Calculated properties

formula, space group, system, theory, result
In2GaAlP4, P3m1, at 2 GPa, PBEsol, calculated minimum direct energy gap 0.758 eV
IrPtSi, F-43m, -, vdW-DF3-opt2, N(E) within ~0.2 eV of E_F 0.297 states/eV per atom; Fermi-surface average of v_F 10.48 10⁵ m/s; Hill shear modulus 89.74 GPa; VRH-averaged elastic modulus E 239.9 GPa; elastic constant C11 457.0 GPa; elastic constant C12 139.2 GPa
InGa5As6, P3m1, -, MACE-MPA-0+D3(BJ) (machine-learned potential), elastic constant C44 24.39 GPa; polycrystalline Poisson's ratio ν (Hill average) 0.308; empirically predicted hardness H_V 4.590 GPa; v_L (polycrystal) 4.550 km/s; polycrystalline transverse sound velocity 2.397 km/s; Debye temperature (elastic) 277.1 K
trigonal Ga3Al3TeSe2S3, No. 157, +1% (0001) biaxial strain, r2SCAN+D3(BJ), mean atomic volume 24.6 Å^3/atom